Relaxed structures from a DFT study of the reaction Si2H6(g) → SiH3* + SiH3* (dissociative adsorption; SiH3 goes to the Ga atom and SiH3 to the P atom) at the two atoms of one dimer (bare Ga and bare P) on clean GaP(001)-2×4 with mixed dimers

They can include metastable forms, forms that only their symmetry keeps from distorting, and reference structures, such as a clean host or a free molecule. Many lattices were held, and may come from another functional. Learned potentials proposed many of the starting structures, and made any amorphous part.

A slab (50 Ga, 30 H, 50 P and 2 Si atoms), relaxed in r2SCAN+rVV10 with the first 56 atoms held:
132
Lattice="15.3776 0 0 0 15.3776 0 0 0 27.5" pbc="T T F"
H 0.835 0 6
H 3.01 0 6
H 6.854 0 6
H 8.524 0 6
H 10.698 0 6
H 14.543 0 6
H 3.01 3.844 6
H 4.679 3.844 6
H 6.854 3.844 6
H 10.698 3.844 6
H 12.368 3.844 6
H 14.543 3.844 6
H 0.835 7.689 6
H 3.01 7.689 6
H 6.854 7.689 6
H 8.524 7.689 6
H 10.698 7.689 6
H 14.543 7.689 6
H 3.01 11.533 6
H 4.679 11.533 6
H 6.854 11.533 6
H 10.698 11.533 6
H 12.368 11.533 6
H 14.543 11.533 6
P 1.922 0 6.929
P 5.767 0 6.929
P 9.611 0 6.929
P 13.455 0 6.929
P 1.922 3.844 6.929
P 5.767 3.844 6.929
P 9.611 3.844 6.929
P 13.455 3.844 6.929
P 1.922 7.689 6.929
P 5.767 7.689 6.929
P 9.611 7.689 6.929
P 13.455 7.689 6.929
P 1.922 11.533 6.929
P 5.767 11.533 6.929
P 9.611 11.533 6.929
P 13.455 11.533 6.929
Ga 1.922 1.922 8.288
Ga 5.767 1.922 8.288
Ga 9.611 1.922 8.288
Ga 13.455 1.922 8.288
Ga 1.922 5.767 8.288
Ga 5.767 5.767 8.288
Ga 9.611 5.767 8.288
Ga 13.455 5.767 8.288
Ga 1.922 9.611 8.288
Ga 5.767 9.611 8.288
Ga 9.611 9.611 8.288
Ga 13.455 9.611 8.288
Ga 1.922 13.455 8.288
Ga 5.767 13.455 8.288
Ga 9.611 13.455 8.288
Ga 13.455 13.455 8.288
P 3.85 1.916 9.618
P 11.56 1.913 9.619
P 7.706 1.974 9.626
P 7.705 5.725 9.601
P 3.85 5.773 9.624
P 11.561 5.776 9.626
P 3.85 9.603 9.618
P 11.561 9.598 9.62
P 7.705 9.659 9.629
P 7.705 13.411 9.6
P 3.85 13.46 9.624
P 11.561 13.466 9.626
P 0.021 1.956 9.731
P 0.021 5.739 9.741
P 0.021 9.643 9.732
P 0.02 13.427 9.739
Ga 3.91 0.004 10.942
Ga 3.909 7.693 10.945
Ga 7.737 7.677 10.898
Ga 7.738 15.367 10.887
Ga 11.662 0.007 10.954
Ga 3.915 3.839 10.994
Ga 11.529 3.838 10.989
Ga 7.765 3.869 11.022
Ga 11.659 7.692 10.957
Ga 3.916 11.524 10.994
Ga 11.529 11.526 10.986
Ga 7.764 11.554 11.024
Ga 0.042 0.008 11.126
Ga 0.046 7.697 11.133
Ga 0.082 3.843 11.197
Ga 0.081 11.53 11.195
P 5.832 7.641 12.227
P 9.683 7.641 12.193
P 5.836 15.333 12.224
P 9.681 15.334 12.186
P 5.858 3.882 12.368
P 9.628 3.884 12.407
P 5.856 11.57 12.369
P 9.63 11.569 12.403
P 2.062 0.039 12.5
P 13.398 3.816 12.524
P 2.067 7.72 12.507
P 13.397 11.505 12.524
P 13.457 0.036 12.557
P 2.088 3.824 12.576
P 13.456 7.72 12.558
P 2.087 11.507 12.575
Ga 3.133 5.797 13.423
Ga 12.382 5.782 13.416
Ga 3.115 13.49 13.398
Ga 12.382 13.475 13.403
Ga 3.254 1.901 13.527
Ga 12.236 1.91 13.535
Ga 3.251 9.583 13.533
Ga 12.249 9.594 13.533
Ga 9.548 1.839 13.599
Ga 5.931 1.856 13.605
Ga 5.926 9.543 13.604
Ga 9.576 9.527 13.601
Ga 5.654 5.824 13.806
Ga 9.868 5.843 13.806
Ga 5.622 13.51 13.805
Ga 9.874 13.527 13.798
Ga 7.746 14.48 14.73
Ga 7.758 6.758 14.817
P 7.744 1.448 15.107
P 7.751 9.137 15.086
H 7.803 6.459 16.871
H 5.629 7.44 17.25
Si 6.944 7.191 17.886
H 9.377 9.234 18.133
H 7.215 10.35 18.233
Si 7.985 9.152 18.632
H 6.761 6.195 18.976
H 8.027 9.101 20.121

A slab (50 Ga, 30 H, 50 P and 2 Si atoms), relaxed in r2SCAN+rVV10 with the first 56 atoms held:
132
Lattice="15.3776 0 0 0 15.3776 0 0 0 27.5" pbc="T T F"
H 0.835 0 6
H 3.01 0 6
H 6.854 0 6
H 8.524 0 6
H 10.698 0 6
H 14.543 0 6
H 3.01 3.844 6
H 4.679 3.844 6
H 6.854 3.844 6
H 10.698 3.844 6
H 12.368 3.844 6
H 14.543 3.844 6
H 0.835 7.689 6
H 3.01 7.689 6
H 6.854 7.689 6
H 8.524 7.689 6
H 10.698 7.689 6
H 14.543 7.689 6
H 3.01 11.533 6
H 4.679 11.533 6
H 6.854 11.533 6
H 10.698 11.533 6
H 12.368 11.533 6
H 14.543 11.533 6
P 1.922 0 6.929
P 5.767 0 6.929
P 9.611 0 6.929
P 13.455 0 6.929
P 1.922 3.844 6.929
P 5.767 3.844 6.929
P 9.611 3.844 6.929
P 13.455 3.844 6.929
P 1.922 7.689 6.929
P 5.767 7.689 6.929
P 9.611 7.689 6.929
P 13.455 7.689 6.929
P 1.922 11.533 6.929
P 5.767 11.533 6.929
P 9.611 11.533 6.929
P 13.455 11.533 6.929
Ga 1.922 1.922 8.288
Ga 5.767 1.922 8.288
Ga 9.611 1.922 8.288
Ga 13.455 1.922 8.288
Ga 1.922 5.767 8.288
Ga 5.767 5.767 8.288
Ga 9.611 5.767 8.288
Ga 13.455 5.767 8.288
Ga 1.922 9.611 8.288
Ga 5.767 9.611 8.288
Ga 9.611 9.611 8.288
Ga 13.455 9.611 8.288
Ga 1.922 13.455 8.288
Ga 5.767 13.455 8.288
Ga 9.611 13.455 8.288
Ga 13.455 13.455 8.288
P 3.85 1.917 9.618
P 11.561 1.914 9.618
P 7.705 1.968 9.624
P 7.704 5.723 9.601
P 3.851 5.774 9.626
P 11.56 5.776 9.626
P 3.851 9.6 9.623
P 11.561 9.597 9.624
P 7.705 9.656 9.627
P 7.704 13.41 9.601
P 3.849 13.464 9.623
P 11.562 13.471 9.625
P 0.021 1.957 9.733
P 0.021 5.737 9.743
P 0.02 9.641 9.732
P 0.02 13.429 9.74
Ga 3.909 0.007 10.944
Ga 7.734 7.675 10.897
Ga 7.738 15.366 10.891
Ga 11.662 0.011 10.956
Ga 3.913 3.839 10.997
Ga 11.532 3.838 10.991
Ga 7.763 3.861 11.019
Ga 3.919 7.688 10.955
Ga 11.652 7.688 10.962
Ga 3.915 11.53 10.988
Ga 7.763 11.55 11.018
Ga 11.528 11.532 10.981
Ga 0.042 0.009 11.129
Ga 0.044 7.695 11.131
Ga 0.08 3.841 11.206
Ga 0.08 11.529 11.185
P 5.843 7.625 12.24
P 9.673 7.627 12.191
P 5.835 15.336 12.226
P 9.683 15.338 12.188
P 5.859 3.886 12.366
P 9.627 3.885 12.397
P 5.856 11.582 12.364
P 9.628 11.585 12.395
P 2.062 0.039 12.503
P 13.392 3.825 12.529
P 2.064 7.69 12.509
P 13.401 11.518 12.523
P 13.456 0.039 12.559
P 2.09 3.829 12.578
P 13.455 7.689 12.56
P 2.081 11.52 12.575
Ga 3.121 13.501 13.414
Ga 12.378 13.487 13.414
Ga 3.252 1.91 13.527
Ga 12.236 1.919 13.534
Ga 3.182 5.781 13.456
Ga 12.318 5.767 13.453
Ga 3.182 9.572 13.487
Ga 12.31 9.583 13.482
Ga 9.549 1.847 13.6
Ga 5.928 1.863 13.607
Ga 5.79 9.549 13.567
Ga 9.703 9.533 13.551
Ga 5.738 5.823 13.837
Ga 9.765 5.844 13.82
Ga 5.63 13.518 13.811
Ga 9.87 13.536 13.804
Ga 7.748 14.498 14.732
P 7.752 8.994 14.883
P 7.744 1.46 15.11
Ga 7.762 6.463 15.238
H 7.781 11.616 16.478
H 7.785 4.966 16.783
Si 7.772 10.161 16.786
H 8.955 6.875 17.141
H 6.688 6.903 17.239
H 6.56 9.837 17.575
H 8.986 9.823 17.565
Si 7.838 6.091 17.816

A slab (50 Ga, 30 H, 50 P and 2 Si atoms), relaxed in r2SCAN+rVV10 with the first 56 atoms held:
132
Lattice="15.3776 0 0 0 15.3776 0 0 0 27.5" pbc="T T F"
H 0.835 0 6
H 3.01 0 6
H 6.854 0 6
H 8.524 0 6
H 10.698 0 6
H 14.543 0 6
H 3.01 3.844 6
H 4.679 3.844 6
H 6.854 3.844 6
H 10.698 3.844 6
H 12.368 3.844 6
H 14.543 3.844 6
H 0.835 7.689 6
H 3.01 7.689 6
H 6.854 7.689 6
H 8.524 7.689 6
H 10.698 7.689 6
H 14.543 7.689 6
H 3.01 11.533 6
H 4.679 11.533 6
H 6.854 11.533 6
H 10.698 11.533 6
H 12.368 11.533 6
H 14.543 11.533 6
P 1.922 0 6.929
P 5.767 0 6.929
P 9.611 0 6.929
P 13.455 0 6.929
P 1.922 3.844 6.929
P 5.767 3.844 6.929
P 9.611 3.844 6.929
P 13.455 3.844 6.929
P 1.922 7.689 6.929
P 5.767 7.689 6.929
P 9.611 7.689 6.929
P 13.455 7.689 6.929
P 1.922 11.533 6.929
P 5.767 11.533 6.929
P 9.611 11.533 6.929
P 13.455 11.533 6.929
Ga 1.922 1.922 8.288
Ga 5.767 1.922 8.288
Ga 9.611 1.922 8.288
Ga 13.455 1.922 8.288
Ga 1.922 5.767 8.288
Ga 5.767 5.767 8.288
Ga 9.611 5.767 8.288
Ga 13.455 5.767 8.288
Ga 1.922 9.611 8.288
Ga 5.767 9.611 8.288
Ga 9.611 9.611 8.288
Ga 13.455 9.611 8.288
Ga 1.922 13.455 8.288
Ga 5.767 13.455 8.288
Ga 9.611 13.455 8.288
Ga 13.455 13.455 8.288
P 3.85 1.915 9.619
P 11.561 1.913 9.62
P 7.706 1.972 9.627
P 7.705 5.719 9.601
P 3.85 5.773 9.626
P 11.561 5.776 9.628
P 3.849 9.607 9.615
P 11.562 9.6 9.618
P 7.705 9.664 9.624
P 7.704 13.409 9.602
P 3.851 13.46 9.628
P 11.561 13.464 9.628
P 0.02 1.957 9.732
P 0.02 5.738 9.742
P 0.02 9.644 9.732
P 0.021 13.427 9.741
Ga 3.912 0.006 10.946
Ga 3.902 7.7 10.942
Ga 7.735 7.678 10.881
Ga 7.735 15.365 10.887
Ga 11.66 0.007 10.954
Ga 3.914 3.837 10.995
Ga 11.53 3.838 10.992
Ga 7.766 3.864 11.025
Ga 11.663 7.696 10.954
Ga 3.915 11.523 10.997
Ga 11.528 11.523 10.99
Ga 7.765 11.554 11.027
Ga 0.041 0.009 11.125
Ga 0.04 7.697 11.129
Ga 0.08 3.843 11.199
Ga 0.079 11.531 11.195
P 5.831 7.647 12.212
P 9.68 7.646 12.176
P 5.838 15.332 12.23
P 9.679 15.327 12.183
P 5.859 3.878 12.371
P 9.629 3.874 12.41
P 5.858 11.563 12.374
P 9.628 11.561 12.409
P 2.061 0.04 12.502
P 13.396 3.822 12.532
P 2.059 7.727 12.503
P 13.397 11.504 12.526
P 13.456 0.035 12.557
P 2.087 3.825 12.579
P 13.455 7.723 12.56
P 2.084 11.505 12.578
Ga 3.126 5.806 13.406
Ga 12.371 5.791 13.419
Ga 3.11 13.489 13.396
Ga 12.385 13.474 13.401
Ga 3.251 1.903 13.53
Ga 12.241 1.909 13.531
Ga 3.258 9.582 13.537
Ga 12.233 9.594 13.537
Ga 9.565 1.826 13.603
Ga 5.929 1.854 13.614
Ga 5.944 9.534 13.608
Ga 9.547 9.515 13.604
Ga 5.643 5.832 13.785
Ga 9.851 5.847 13.785
Ga 5.617 13.505 13.809
Ga 9.878 13.523 13.798
Ga 7.747 14.466 14.727
Ga 7.742 6.767 14.79
P 7.753 1.433 15.108
P 7.749 9.13 15.124
H 10.204 3.67 15.899
H 6.608 4.142 16.835
H 7.746 6.271 16.841
Si 9.805 3.906 17.307
Si 7.701 4.9 17.481
H 10.792 4.832 17.924
H 9.822 2.623 18.053
H 7.362 5.154 18.906

A slab (50 Ga, 30 H, 50 P and 2 Si atoms), relaxed in r2SCAN+rVV10 with the first 56 atoms held:
132
Lattice="15.3776 0 0 0 15.3776 0 0 0 27.5" pbc="T T F"
H 0.835 0 6
H 3.01 0 6
H 6.854 0 6
H 8.524 0 6
H 10.698 0 6
H 14.543 0 6
H 3.01 3.844 6
H 4.679 3.844 6
H 6.854 3.844 6
H 10.698 3.844 6
H 12.368 3.844 6
H 14.543 3.844 6
H 0.835 7.689 6
H 3.01 7.689 6
H 6.854 7.689 6
H 8.524 7.689 6
H 10.698 7.689 6
H 14.543 7.689 6
H 3.01 11.533 6
H 4.679 11.533 6
H 6.854 11.533 6
H 10.698 11.533 6
H 12.368 11.533 6
H 14.543 11.533 6
P 1.922 0 6.929
P 5.767 0 6.929
P 9.611 0 6.929
P 13.455 0 6.929
P 1.922 3.844 6.929
P 5.767 3.844 6.929
P 9.611 3.844 6.929
P 13.455 3.844 6.929
P 1.922 7.689 6.929
P 5.767 7.689 6.929
P 9.611 7.689 6.929
P 13.455 7.689 6.929
P 1.922 11.533 6.929
P 5.767 11.533 6.929
P 9.611 11.533 6.929
P 13.455 11.533 6.929
Ga 1.922 1.922 8.288
Ga 5.767 1.922 8.288
Ga 9.611 1.922 8.288
Ga 13.455 1.922 8.288
Ga 1.922 5.767 8.288
Ga 5.767 5.767 8.288
Ga 9.611 5.767 8.288
Ga 13.455 5.767 8.288
Ga 1.922 9.611 8.288
Ga 5.767 9.611 8.288
Ga 9.611 9.611 8.288
Ga 13.455 9.611 8.288
Ga 1.922 13.455 8.288
Ga 5.767 13.455 8.288
Ga 9.611 13.455 8.288
Ga 13.455 13.455 8.288
P 3.85 1.914 9.619
P 11.561 1.913 9.62
P 7.705 1.97 9.626
P 7.704 5.719 9.6
P 3.85 5.771 9.626
P 11.561 5.776 9.628
P 3.85 9.604 9.618
P 11.562 9.603 9.617
P 7.704 9.664 9.625
P 7.704 13.408 9.602
P 3.851 13.459 9.627
P 11.56 13.465 9.629
P 0.02 1.957 9.732
P 0.02 5.738 9.742
P 0.02 9.644 9.732
P 0.02 13.427 9.741
Ga 3.911 0.003 10.945
Ga 3.906 7.694 10.943
Ga 7.734 7.678 10.881
Ga 7.737 15.364 10.888
Ga 11.658 0.008 10.955
Ga 3.914 3.835 10.996
Ga 11.531 3.837 10.99
Ga 7.765 3.863 11.023
Ga 11.667 7.699 10.95
Ga 3.914 11.522 10.997
Ga 11.527 11.524 10.991
Ga 7.765 11.554 11.028
Ga 0.042 0.009 11.126
Ga 0.041 7.697 11.129
Ga 0.079 3.842 11.2
Ga 0.08 11.531 11.197
P 5.834 7.638 12.219
P 9.683 7.652 12.168
P 5.838 15.326 12.228
P 9.679 15.33 12.188
P 5.859 3.874 12.369
P 9.629 3.871 12.403
P 5.858 11.561 12.375
P 9.628 11.562 12.411
P 2.063 0.037 12.503
P 13.394 3.823 12.533
P 2.062 7.725 12.503
P 13.396 11.504 12.527
P 13.456 0.038 12.558
P 2.086 3.821 12.58
P 13.455 7.724 12.559
P 2.086 11.505 12.579
Ga 3.121 5.803 13.408
Ga 12.368 5.793 13.414
Ga 3.115 13.488 13.4
Ga 12.386 13.477 13.4
Ga 3.254 1.897 13.532
Ga 12.241 1.91 13.536
Ga 3.261 9.581 13.535
Ga 12.234 9.595 13.539
Ga 5.934 1.848 13.609
Ga 9.562 1.829 13.609
Ga 5.946 9.531 13.607
Ga 9.547 9.514 13.606
Ga 5.635 5.818 13.796
Ga 9.845 5.848 13.762
Ga 5.623 13.502 13.811
Ga 9.879 13.524 13.801
Ga 7.75 14.472 14.733
Ga 7.739 6.757 14.777
P 7.748 1.443 15.112
P 7.747 9.121 15.12
H 10.441 3.689 16.073
H 7.739 6.048 16.743
H 9.823 7.185 17.232
Si 10.087 4.002 17.479
Si 8.966 6.046 17.631
H 9.267 2.911 18.055
H 11.344 4.132 18.263
H 8.452 6.278 19.006

A slab (50 Ga, 30 H, 50 P and 2 Si atoms), relaxed in r2SCAN+rVV10 with the first 56 atoms held:
132
Lattice="15.3776 0 0 0 15.3776 0 0 0 27.5" pbc="T T F"
H 0.835 0 6
H 3.01 0 6
H 6.854 0 6
H 8.524 0 6
H 10.698 0 6
H 14.543 0 6
H 3.01 3.844 6
H 4.679 3.844 6
H 6.854 3.844 6
H 10.698 3.844 6
H 12.368 3.844 6
H 14.543 3.844 6
H 0.835 7.689 6
H 3.01 7.689 6
H 6.854 7.689 6
H 8.524 7.689 6
H 10.698 7.689 6
H 14.543 7.689 6
H 3.01 11.533 6
H 4.679 11.533 6
H 6.854 11.533 6
H 10.698 11.533 6
H 12.368 11.533 6
H 14.543 11.533 6
P 1.922 0 6.929
P 5.767 0 6.929
P 9.611 0 6.929
P 13.455 0 6.929
P 1.922 3.844 6.929
P 5.767 3.844 6.929
P 9.611 3.844 6.929
P 13.455 3.844 6.929
P 1.922 7.689 6.929
P 5.767 7.689 6.929
P 9.611 7.689 6.929
P 13.455 7.689 6.929
P 1.922 11.533 6.929
P 5.767 11.533 6.929
P 9.611 11.533 6.929
P 13.455 11.533 6.929
Ga 1.922 1.922 8.288
Ga 5.767 1.922 8.288
Ga 9.611 1.922 8.288
Ga 13.455 1.922 8.288
Ga 1.922 5.767 8.288
Ga 5.767 5.767 8.288
Ga 9.611 5.767 8.288
Ga 13.455 5.767 8.288
Ga 1.922 9.611 8.288
Ga 5.767 9.611 8.288
Ga 9.611 9.611 8.288
Ga 13.455 9.611 8.288
Ga 1.922 13.455 8.288
Ga 5.767 13.455 8.288
Ga 9.611 13.455 8.288
Ga 13.455 13.455 8.288
P 3.851 1.915 9.619
P 11.561 1.912 9.619
P 7.705 1.971 9.627
P 7.705 5.721 9.601
P 3.851 5.772 9.626
P 11.561 5.775 9.627
P 3.85 9.605 9.617
P 11.562 9.599 9.619
P 7.705 9.661 9.627
P 7.704 13.41 9.602
P 3.851 13.459 9.627
P 11.56 13.464 9.628
P 0.02 1.956 9.732
P 0.02 5.738 9.741
P 0.02 9.643 9.732
P 0.02 13.427 9.741
Ga 3.911 0.005 10.945
Ga 3.907 7.696 10.944
Ga 7.738 7.676 10.889
Ga 7.737 15.366 10.89
Ga 11.659 0.007 10.954
Ga 3.915 3.836 10.997
Ga 11.529 3.836 10.991
Ga 7.764 3.865 11.024
Ga 11.664 7.694 10.954
Ga 3.915 11.523 10.997
Ga 11.527 11.524 10.989
Ga 7.765 11.554 11.026
Ga 0.04 0.008 11.126
Ga 0.04 7.696 11.129
Ga 0.079 3.842 11.197
Ga 0.08 11.53 11.195
P 5.834 7.64 12.222
P 9.685 7.64 12.183
P 5.837 15.33 12.229
P 9.681 15.331 12.189
P 5.859 3.879 12.373
P 9.627 3.875 12.405
P 5.859 11.564 12.375
P 9.628 11.563 12.407
P 2.061 0.039 12.501
P 13.396 3.82 12.53
P 2.061 7.725 12.503
P 13.398 11.505 12.526
P 13.455 0.036 12.558
P 2.085 3.823 12.578
P 13.455 7.719 12.562
P 2.085 11.506 12.578
Ga 3.122 5.802 13.409
Ga 12.371 5.785 13.42
Ga 3.113 13.49 13.398
Ga 12.382 13.476 13.402
Ga 3.253 1.9 13.531
Ga 12.24 1.91 13.536
Ga 3.255 9.582 13.533
Ga 12.24 9.595 13.531
Ga 9.556 1.833 13.607
Ga 5.933 1.853 13.611
Ga 5.932 9.534 13.606
Ga 9.564 9.516 13.6
Ga 5.635 5.826 13.802
Ga 9.852 5.84 13.792
Ga 5.62 13.507 13.811
Ga 9.874 13.523 13.802
Ga 7.746 14.477 14.731
Ga 7.743 6.744 14.804
P 7.748 1.444 15.113
P 7.754 9.121 15.1
H 10.61 8.012 16.441
H 7.745 6.225 16.759
Si 10.006 8.256 17.775
Si 8.007 7.061 17.999
H 9.782 9.707 17.974
H 6.813 7.909 18.208
H 10.962 7.775 18.809
H 8.088 6.05 19.086

A slab (50 Ga, 30 H, 50 P and 2 Si atoms), relaxed in r2SCAN+rVV10 with the first 56 atoms held:
132
Lattice="15.3776 0 0 0 15.3776 0 0 0 27.5" pbc="T T F"
H 0.835 0 6
H 3.01 0 6
H 6.854 0 6
H 8.524 0 6
H 10.698 0 6
H 14.543 0 6
H 3.01 3.844 6
H 4.679 3.844 6
H 6.854 3.844 6
H 10.698 3.844 6
H 12.368 3.844 6
H 14.543 3.844 6
H 0.835 7.689 6
H 3.01 7.689 6
H 6.854 7.689 6
H 8.524 7.689 6
H 10.698 7.689 6
H 14.543 7.689 6
H 3.01 11.533 6
H 4.679 11.533 6
H 6.854 11.533 6
H 10.698 11.533 6
H 12.368 11.533 6
H 14.543 11.533 6
P 1.922 0 6.929
P 5.767 0 6.929
P 9.611 0 6.929
P 13.455 0 6.929
P 1.922 3.844 6.929
P 5.767 3.844 6.929
P 9.611 3.844 6.929
P 13.455 3.844 6.929
P 1.922 7.689 6.929
P 5.767 7.689 6.929
P 9.611 7.689 6.929
P 13.455 7.689 6.929
P 1.922 11.533 6.929
P 5.767 11.533 6.929
P 9.611 11.533 6.929
P 13.455 11.533 6.929
Ga 1.922 1.922 8.288
Ga 5.767 1.922 8.288
Ga 9.611 1.922 8.288
Ga 13.455 1.922 8.288
Ga 1.922 5.767 8.288
Ga 5.767 5.767 8.288
Ga 9.611 5.767 8.288
Ga 13.455 5.767 8.288
Ga 1.922 9.611 8.288
Ga 5.767 9.611 8.288
Ga 9.611 9.611 8.288
Ga 13.455 9.611 8.288
Ga 1.922 13.455 8.288
Ga 5.767 13.455 8.288
Ga 9.611 13.455 8.288
Ga 13.455 13.455 8.288
P 3.85 1.919 9.619
P 11.56 1.916 9.62
P 7.705 1.966 9.624
P 7.705 5.716 9.598
P 3.85 5.771 9.624
P 11.561 5.774 9.625
P 3.851 9.601 9.622
P 11.562 9.596 9.623
P 7.705 9.66 9.624
P 7.704 13.409 9.602
P 3.85 13.465 9.625
P 11.562 13.47 9.626
P 0.021 1.959 9.735
P 0.021 5.736 9.744
P 0.02 9.642 9.733
P 0.02 13.428 9.741
Ga 3.907 0.01 10.946
Ga 3.913 7.686 10.948
Ga 7.737 7.674 10.881
Ga 7.736 15.365 10.892
Ga 11.659 0.012 10.955
Ga 3.913 3.84 11.001
Ga 11.532 3.84 10.994
Ga 7.765 3.858 11.02
Ga 11.658 7.685 10.959
Ga 3.916 11.531 10.989
Ga 11.528 11.53 10.981
Ga 7.765 11.551 11.019
Ga 0.041 0.01 11.129
Ga 0.043 7.695 11.131
Ga 0.081 3.842 11.212
Ga 0.08 11.529 11.188
P 5.844 7.623 12.22
P 9.674 7.623 12.178
P 5.834 15.339 12.227
P 9.681 15.338 12.188
P 5.861 3.888 12.368
P 9.626 3.884 12.402
P 5.859 11.584 12.365
P 9.628 11.58 12.399
P 2.061 0.04 12.505
P 13.389 3.834 12.534
P 2.066 7.684 12.509
P 13.4 11.519 12.525
P 13.454 0.039 12.559
P 2.094 3.835 12.585
P 13.455 7.683 12.563
P 2.083 11.517 12.577
Ga 3.119 13.501 13.412
Ga 12.375 13.489 13.414
Ga 3.25 1.912 13.529
Ga 12.242 1.923 13.531
Ga 3.204 5.783 13.468
Ga 12.297 5.771 13.469
Ga 5.792 9.541 13.548
Ga 9.706 9.522 13.542
Ga 3.187 9.565 13.475
Ga 12.311 9.579 13.472
Ga 9.562 1.845 13.607
Ga 5.93 1.865 13.609
Ga 5.774 5.835 13.83
Ga 9.722 5.85 13.817
Ga 5.626 13.523 13.811
Ga 9.867 13.535 13.804
Ga 7.746 14.503 14.729
P 7.752 8.97 14.876
P 7.748 1.462 15.112
Ga 7.756 6.482 15.257
H 7.82 11.648 16.361
Si 7.776 10.21 16.734
H 6.55 9.949 17.526
H 8.975 9.881 17.543
Si 7.773 6.214 17.631
H 7.762 4.776 18.012
H 8.98 6.826 18.254
H 6.59 6.851 18.276

A slab (50 Ga, 30 H, 50 P and 2 Si atoms), relaxed in r2SCAN+rVV10 with the first 56 atoms held:
132
Lattice="15.3776 0 0 0 15.3776 0 0 0 27.5" pbc="T T F"
H 0.835 0 6
H 3.01 0 6
H 6.854 0 6
H 8.524 0 6
H 10.698 0 6
H 14.543 0 6
H 3.01 3.844 6
H 4.679 3.844 6
H 6.854 3.844 6
H 10.698 3.844 6
H 12.368 3.844 6
H 14.543 3.844 6
H 0.835 7.689 6
H 3.01 7.689 6
H 6.854 7.689 6
H 8.524 7.689 6
H 10.698 7.689 6
H 14.543 7.689 6
H 3.01 11.533 6
H 4.679 11.533 6
H 6.854 11.533 6
H 10.698 11.533 6
H 12.368 11.533 6
H 14.543 11.533 6
P 1.922 0 6.929
P 5.767 0 6.929
P 9.611 0 6.929
P 13.455 0 6.929
P 1.922 3.844 6.929
P 5.767 3.844 6.929
P 9.611 3.844 6.929
P 13.455 3.844 6.929
P 1.922 7.689 6.929
P 5.767 7.689 6.929
P 9.611 7.689 6.929
P 13.455 7.689 6.929
P 1.922 11.533 6.929
P 5.767 11.533 6.929
P 9.611 11.533 6.929
P 13.455 11.533 6.929
Ga 1.922 1.922 8.288
Ga 5.767 1.922 8.288
Ga 9.611 1.922 8.288
Ga 13.455 1.922 8.288
Ga 1.922 5.767 8.288
Ga 5.767 5.767 8.288
Ga 9.611 5.767 8.288
Ga 13.455 5.767 8.288
Ga 1.922 9.611 8.288
Ga 5.767 9.611 8.288
Ga 9.611 9.611 8.288
Ga 13.455 9.611 8.288
Ga 1.922 13.455 8.288
Ga 5.767 13.455 8.288
Ga 9.611 13.455 8.288
Ga 13.455 13.455 8.288
P 3.85 1.918 9.619
P 11.56 1.915 9.62
P 7.705 1.966 9.623
P 7.704 5.717 9.598
P 3.85 5.771 9.624
P 11.561 5.774 9.625
P 3.85 9.601 9.623
P 11.561 9.597 9.623
P 7.705 9.66 9.624
P 7.704 13.41 9.602
P 3.85 13.464 9.625
P 11.562 13.471 9.627
P 0.02 1.959 9.735
P 0.02 5.736 9.744
P 0.02 9.641 9.732
P 0.02 13.429 9.741
Ga 3.907 0.009 10.946
Ga 3.913 7.686 10.949
Ga 7.736 7.674 10.882
Ga 7.737 15.365 10.892
Ga 11.659 0.013 10.957
Ga 3.911 3.839 10.999
Ga 11.532 3.84 10.994
Ga 7.765 3.857 11.019
Ga 11.659 7.686 10.958
Ga 3.916 11.53 10.989
Ga 11.528 11.532 10.981
Ga 7.764 11.551 11.018
Ga 0.039 0.011 11.129
Ga 0.044 7.695 11.131
Ga 0.079 3.842 11.211
Ga 0.081 11.529 11.186
P 5.843 7.624 12.221
P 9.674 7.622 12.178
P 5.834 15.338 12.226
P 9.68 15.339 12.19
P 5.86 3.885 12.365
P 9.626 3.885 12.401
P 5.859 11.582 12.366
P 9.627 11.581 12.398
P 2.06 0.04 12.505
P 13.389 3.833 12.535
P 2.065 7.682 12.509
P 13.401 11.518 12.525
P 13.453 0.039 12.561
P 2.093 3.834 12.584
P 13.456 7.685 12.561
P 2.081 11.518 12.576
Ga 3.118 13.501 13.413
Ga 12.375 13.487 13.415
Ga 3.248 1.911 13.526
Ga 12.239 1.923 13.535
Ga 3.207 5.781 13.466
Ga 12.299 5.772 13.465
Ga 9.703 9.522 13.54
Ga 3.182 9.565 13.473
Ga 12.31 9.579 13.473
Ga 9.555 1.847 13.607
Ga 5.923 1.864 13.61
Ga 5.787 9.54 13.553
Ga 5.778 5.83 13.824
Ga 9.728 5.849 13.817
Ga 5.625 13.52 13.811
Ga 9.867 13.535 13.805
Ga 7.744 14.5 14.732
P 7.75 8.969 14.877
P 7.743 1.461 15.112
Ga 7.756 6.48 15.25
H 7.678 11.615 16.425
Si 7.802 10.172 16.76
H 9.088 9.945 17.461
Si 7.772 6.194 17.622
H 6.675 9.778 17.639
H 8.021 4.772 17.979
H 6.482 6.592 18.252
H 8.836 7.007 18.277
